Calculated properties

Sr2CaMoO6 (space group Fm-3m), at 4.5 GPa / r2SCAN (remark: doubtful) / directional harmonic mean hole mass ⟨1/mh*⟩⁻¹ 1.542 m_e
ZnCd3S3Se (space group Pm, No. 6), +1.5% uniaxial strain parallel to [010] / PBEsol / directional harmonic mean hole mass ⟨1/mh*⟩⁻¹ 0.325 m_e / strain energy 0.813 meV/atom / uniaxial stress (+ tensile, − compressive) 0.795 GPa
Al4PAs3 (space group Pmm2), -2.4% biaxial strain in the (001) plane / r2SCAN (remark: doubtful) / directional harmonic mean hole mass ⟨1/mh*⟩⁻¹ 0.418 m_e
Zr2SrCaO6 (space group P4/mmm, No. 123) / PBEsol (remark: doubtful) / directional harmonic mean hole mass ⟨1/mh*⟩⁻¹ 1.250 m_e
Sb4Se3Te3 (space group Pmn2_1, No. 31) / PBE+D3 / directional harmonic mean hole mass ⟨1/mh*⟩⁻¹ 0.799 m_e
PbSrSbI (space group R3m, No. 160) / rev-vdW-DF2 / directional harmonic mean hole mass ⟨1/mh*⟩⁻¹ 0.522 m_e
SnZnS2 (space group P-6m2) / r2SCAN+rVV10 (remark: doubtful) / directional harmonic mean hole mass ⟨1/mh*⟩⁻¹ 0.502 m_e
SnSi5C6 (space group Cm, No. 8), -0.75% uniaxial strain parallel to [001] / PBE / directional harmonic mean hole mass ⟨1/mh*⟩⁻¹ 0.720 m_e / strain energy 1.035 meV/atom / uniaxial stress (+ tensile, − compressive) -3.662 GPa